DFT results

PET-OMAD-S (machine-learned potential) run on ordered Hg0.5Zn0.5Se (10-10) (P63mc), 11.0 Å film finished: specific surface energy = 0.28 J/m²
DFT-PBEsol run on hcp Cu (P63/mmc), (10-11) surface, 9.8 Å film finished: density of states within about 0.2 eV of the Fermi energy = 0.331 states/eV per atom
DFT-PBEsol run on Sc2CSe (R3m), neutral Sc vacancy (7-fold site), 28-atom cell finished: calculated energy gap between occupied and unoccupied states = 0.047 eV
DFT (LDA) run on beta-elemental tin (110), 6.2 Å film finished: WF = 4.37 eV; vs expt.: Sn (I41/amd): work function = 4.4 eV (W0 in W = W0 + alpha T, extrapolated to 0 K, thermionic emission)
PET-OMat-S (machine-learned potential) run on Ta3Nb3C5N (C2) finished: mean atomic volume = 12.2 Å3/atom
DFT (r2SCAN) run on Zr2TiN3 (P2/m), V_Zr^{0} defect (site 3 of 3), 24-atom cell, from the pure elements finished: E_form = 3.58 eV
DFT-PBEsol run on HfZr2S6 (0001) (P-3m1), 8.7 Å film finished: ionization energy = 5.19 eV
DFT-PBEsol run on TaMo (Cmmm) finished: formation energy from the elements = -0.10 eV/atom
PET-MAD-S 1.6 (machine-learned potential) run on ZrNbN2 (P-6m2), N_i^{0} defect, 36-atom cell, from the pure elements finished: E_form = 3.89 eV
optB88-vdW run on C15 Au2Bi (remark: doubtful) finished: density of states within about 0.4 eV of the Fermi energy = 0.228 states/eV per atom
DFT-PBE run on γ-CuBr (F-43m), (110) surface, 4.0 Å film finished: specific surface energy = 0.05 J/m²
DFT-PBE run on ordered Ga0.4Al0.6Sb (Cm), Al_Ga^{0} defect (site 2 of 2), 30-atom cell finished: calculated largest gap near E_F = 0.680 eV, calculated energy gap between occupied and unoccupied states = 0.680 eV